Sc,V:HfO₂, orthorhombic Pbcn, 9.38% Sc + 9.38% V on cation sites, cell and ions relaxed to zero stress, single Hf₂₆Sc₃V₃O₆₄ SQS cell by r2SCAN+rVV10 → average AIM (Bader) charge of Sc 2.14 e, average AIM (Bader) charge of Hf 2.73 e, average AIM (Bader) charge of V 2.39 e, average AIM (Bader) charge of O -1.32 e
(Sc, H)-codoped Pbcn HfO₂ with 6.25% of the cations replaced by Sc and 3.12% of the anions by H, cell and ions relaxed to zero stress, single Hf₃₀Sc₂O₆₂H₂ SQS cell by r2SCAN+rVV10 → average AIM (Bader) charge of Sc 2.12 e, average AIM (Bader) charge of Hf 2.73 e, average AIM (Bader) charge of O -1.37 e, average AIM (Bader) charge of H -0.67 e